Task: estimate the rev-vdW-DF2//r2SCAN+rVV10 result for the reaction O-H* + Hf(NMe2)4 → O-Hf(NMe2)3* + HNMe2 (Hf(NMe2)4 = tetrakis(dimethylamido)hafnium) on aminated (001) surface of monoclinic HfO2 with bridging NH2 and OH densities of 3.8 and 3.8 nm⁻², respectively (1.06 nm² supercell) (remark: not checked against measurements; the slab has a lower form).
Answer: adsorbed-product state energy with respect to the isolated reactants -1.02 eV, reaction energy from the separated reactants to the separated products -0.94 eV, ΔE, separated reactants → separated products, annealed surface -1.53 eV and product desorption energy 0.08 eV

Q: What does rev-vdW-DF2//r2SCAN+rVV10 give for the reaction HfCl4 → HfCl3* + Cl* (opening one of the surface's Si-O bonds) on α-cristobalite SiO2(101) with 4.9 OCH3 per nm² (1.63 nm² cell) (remark: not checked against measurements)?
A: The adsorbed-product state energy with respect to the isolated reactants is 0.75 eV.